When the (10-13) surface plane of AlB2-type MgB2 is calculated with r²SCAN, the work function Φ is 4.42 eV. We ran r²SCAN on the (51-1) surface plane of Fe8Al2Si (C2/m, monoclinic) and found that its work function Φ is 4.71 eV. We ran r²SCAN on the (100) surface plane of Rh8Ir (I4/mmm, tetragonal) and found that its work function Φ is 4.47 eV. We ran r²SCAN on the (10-12) surface plane of Mn5Si3-type Zr5Si3 (P63/mcm, hexagonal) and found that its work function Φ is 3.80 eV.